First-principles data

Cs₂NaMn₃Sn₃ (P6/mmm); DFT-r2SCAN; formation energy 0.41 eV/atom